Calculated properties

Q: What does RPBE give for WMn2Si (space group Fm-3m, No. 225) (compare: mixture)?
A: The volume V from the Hammer–Hansen–Nørskov functional (RPBE) is 12.34 Å^3/atom and the energy of formation E_f at the RPBE level is -0.245 eV atom⁻¹.

Task: estimate the hybrid DFT (HSE06) result for VInBa2O6 (space group Fm-3m, No. 225).
Answer: theoretical E_gap 3.11 eV

Q: What does hybrid DFT (HSE06) give for ZnHg3F4 (space group R-3, No. 148)?
A: The theoretical E_gap is 1.67 eV.

Task: estimate the DFT (r2SCAN) result for the (1 2 3) CoTc3Th2Si4 surface (space group Ibam, No. 72) (spin polarisation off).
Answer: surface energy σ 1.78 J/m²

Task: estimate the DFT (r2SCAN) result for Rh16Sr5O32 (space group P2/m, No. 10) (remark: the magnetic order is undecided).
Answer: magnetic moment 0.08 μ_B/atom

Q: What does rev-vdW-DF2 give for the (0 0 1) Re2NbTa4Se2 surface (space group I4/mmm, No. 139)?
A: The work function is 4.51 eV.

Q: What does hybrid DFT (HSE06) give for Bi2AsS2 (space group C2/m, No. 12)?
A: The theoretical E_gap is 0.68 eV.

Task: estimate the DFT (r2SCAN) result for Lu4Ge3 (space group I-43d, No. 220).
Answer: E_form -0.92 eV atom⁻¹

Task: estimate the DFT (r2SCAN) result for Na2IrN (space group P3121).
Answer: mass density 5.97 g/cc and cohesive energy 3.67 eV atom⁻¹

Task: estimate the DFT (r2SCAN) result for Ga2SiO5 (space group Pnma, No. 62).
Answer: mass density 4.57 g/cc, energy above the convex hull of competing phases 18 meV/atom and cohesive energy 5.49 eV atom⁻¹

Task: estimate the DFT (r2SCAN) result for the (10-10) Be7Os5Sm6 surface (space group P63/mcm, No. 193).
Answer: work function 3.23 eV

Q: What does r2SCAN+U+rVV10 give for the (1 2 1) tricopper diborate surface (space group I-4, No. 82) (remark: may be polar)?
A: The surface energy σ is 1.06 J/m².

Task: estimate the r2SCAN+rVV10 result for Ga3InSe5 (space group I212121, No. 24).
Answer: cell volume per atom 25.6 Å^3/atom

In the lab, Co21Ge2B6 (Fm-3m) shows a saturation moment per atom of 0.406 μB (Cr23C6 type).
Task: estimate the DFT (r2SCAN) result for Co21Ge2B6 (space group Fm-3m, No. 225).
Answer: magnetic moment 0.85 μ_B/atom

Q: What does DFT (r2SCAN) give for Al19Co8Li9 (space group P-31m, No. 162)?
A: The bulk modulus K is 112 GPa.

Task: estimate the hybrid DFT (HSE06) result for Ti15Sr16PoO48 (space group R-3, No. 148).
Answer: cell volume per atom 12.0 Å^3/atom

Q: What does DFT (r2SCAN) give for the hydrogen interstitial (H_i) in Sn7Fe9 (space group R-3m, No. 166)?
A: The change in total magnetization of the cell upon insertion of one H atom is -0.36 μ_B and the total moment difference M_tot(host) − M_tot(host + one H atom) is 0.36 μ_B.

Task: estimate the DFT (r2SCAN) result for the (10-10) Rh12Ho2As7 surface (space group P-3, No. 147).
Answer: surface energy σ 1.50 J/m²

Q: What does DFT (r2SCAN) give for interstitial He in Nb5Ga2C4 (space group P63/mmc)?
A: The He binding energy (one added atom) is -1.72 eV, the ΔV_rel(He_i) is 3.9 Å3 and the change in total magnetization of the cell upon insertion of one He atom is 0.00 μ_B.

Q: What does r2SCAN+rVV10 give for the (102) surface of Mg2InNbN4 (space group I-42m)?
A: The surface energy σ is 2.06 J/m².

Task: estimate the DFT (r2SCAN) result for the (0 0 1) VLi3Se4 surface (space group I-42m, No. 121) (remark: may be polar).
Answer: surface energy σ 0.83 J/m²

Q: What does DFT (r2SCAN) give for ScBiSrBaO6 (space group R3, No. 146)?
A: The cell volume per atom is 14.3 Å^3/atom.

Task: estimate the r2SCAN+U+rVV10 result for TiCu3O4 (space group P2/m, No. 10).
Answer: E_form -1.59 eV atom⁻¹

Q: What does DFT (r2SCAN) give for Mn6Fe4Ge3Si3 (space group P-62m)?
A: The E_form is -0.24 eV atom⁻¹.

Task: estimate the r2SCANh result for Sn8PbZn15Si8P32 (space group P-4, No. 81).
Answer: mass density 4.14 g/cc

Q: What does DFT (r2SCAN) give for the (1-13) surface of ZrZnGa22As24 (space group P1)?
A: The molecular H2 adsorption energy (DFT, r2SCAN) is -0.33 eV.

Q: What does hybrid DFT (HSE06) give for Ga2SrBaLi2N4 (space group P21, No. 4)?
A: The theoretical lowest direct bandgap is 2.82 eV and the theoretical energy gap including spin-orbit interaction is 2.82 eV.

Q: What does HSEsol give for Bi4Se5S (space group C2/m, No. 12)?
A: The cell volume per atom is 29.5 Å^3/atom.

Q: What does r2SCAN+rVV10 give for ZnZr2Sc3Sb3 (space group P63/mcm, No. 193)?
A: The E_form is -0.86 eV atom⁻¹.

Q: What does DFT (r2SCAN) give for the (11-22) TaScGe surface (space group P-62m, No. 189)?
A: The surface energy σ is 1.94 J/m².

Task: estimate the DFT (r2SCAN) result for the (0001) surface of Gd25Rh53 (space group P-6m2).
Answer: surface energy σ 1.83 J/m²

Q: What does DFT (r2SCAN) give for Sc2Ca7O10 (space group P-1, No. 2)?
A: The mass density is 3.40 g/cc and the cohesive energy is 6.04 eV atom⁻¹.